Computed values

isolated neutral In–La diatomic system, lowest-energy state found, separate α and β spatial orbitals
functional: scalar-relativistic r²SCAN
Nα − Nβ at R = 0.9 Å: 4
Nα − Nβ at R = 1 Å: 0.00
Nα − Nβ at R = 1.1 Å: 0.00
Nα − Nβ at R = 1.2 Å: 0.00
Nα − Nβ at R = 1.3 Å: 0.00
Nα − Nβ at R = 1.4 Å: 0.00